Calculated properties

Crystal	Symmetry	Functional	Calculated least direct gap [eV]
PaCe3Li3S8	R-3m, no. 166	HSE06	1.40